DFT results

[r²SCAN] Zr2Ni2AlSb [I-42d]: gap slope with pressure = -1.2 meV/GPa, calculated gap slope with log volume = 0.16 eV, calculated least direct gap slope with log volume = 0.21 eV, hydrostatic bulk modulus = 132 GPa
[r²SCAN] Ba2MgAlSi2 [#72]: volume = 27 Å³/atom
[r²SCAN] Sc6NS5 [#12]: volume = 17 Å³/atom
[r²SCAN] Rb2O2H2SeCl4 [#36]: distance to the next valence band = 0.00 eV
[r²SCAN] HfNbMo2 [Fm-3m]: interband ε2 (0.5 eV) = 82, interband ε2 (0.75 eV) = 36, interband ε2 (1 eV) = 31, interband ε2 (1.25 eV) = 26, interband ε2 (1.5 eV) = 12, interband ε2 (2 eV) = 14
[r²SCAN] Cu2SiS3 [Imm2]: mean Bader charge (Cu) = 0.54 e, mean Bader charge (Si) = 2.52 e, mean Bader charge (S) = -1.20 e
[r²SCAN] La2CuHfS5 [#36]: states at Fermi level with spin-orbit coupling = 0.18 per eV per atom, cohesive energy with spin-orbit coupling = 5.54 eV/atom
[r²SCAN] Mg2Pd9Sb [#123]: states at Fermi level with spin-orbit coupling = 0.80 per eV per atom
[r2SCAN+rVV10] C7H8N2OS2 [#2]: energy of formation = 0.0 eV/atom
[r2SCAN+rVV10] Y5Te6 [C2/m]: bulk modulus = 52 GPa
[r²SCAN] Sc4CNS2 [#164]: shear modulus = 102 GPa, Young's modulus = 247 GPa, Poisson ratio = 0.21, density = 3.78 g/cm³, hydrostatic bulk modulus = 141 GPa, universal anisotropy index = 0.01
[r²SCAN] FeIr [#12]: elastic constant (C46) = -11.5 GPa
[r²SCAN] Sr2Pt4Ga3Al [#115]: energy of formation = -1.0 eV/atom
[r²SCAN] AuPF6 [#225]: nearest neighbours (P–F) = 1.62 Å, nearest neighbours (Au–F) = 2.51 Å
[r²SCAN] YAu3Zn9 [#12]: plasma frequency = 5.04 eV, rms Fermi velocity = 6.72 ×10⁵ m/s, resistivity times mean free path = 14.1 ×10⁻¹⁶ Ω m², lowest plasma frequency = 4.56 eV, highest plasma frequency = 5.75 eV, resistivity times mean free path along best axis = 11.7 ×10⁻¹⁶ Ω m²
[HSE06] BaTiSi2O7 [#5]: calculated band gap = 4.3 eV
[r²SCAN] Ti3Rh2Zn [#123]: resistivity times mean free path along worst axis = 17.7 ×10⁻¹⁶ Ω m²
[r²SCAN] Y2CoGa [#11]: nearest neighbours (Co–Ga) = 2.50 Å, nearest neighbours (Y–Co) = 2.81 Å
[r²SCAN] titanite-type CaAlTaO5: elastic constant (C46) = 15.7 GPa
[r²SCAN] KV5S8 [Cm]: calculated least direct gap = 0.38 eV
[r²SCAN] SrPdAgGa2 [#129]: bulk modulus = 68 GPa
[r²SCAN] CuZnSb2 [#38]: volume = 22 Å³/atom
[r2SCAN with spin–orbit coupling] VNiRuAl [#216]: spin magnetisation = 0.46 T
[r²SCAN] YMgCo [#12]: plasma frequency = 1.79 eV, rms Fermi velocity = 2.16 ×10⁵ m/s, resistivity times mean free path = 37.1 ×10⁻¹⁶ Ω m², lowest plasma frequency = 1.55 eV, highest plasma frequency = 2.08 eV, resistivity times mean free path along best axis = 29.5 ×10⁻¹⁶ Ω m²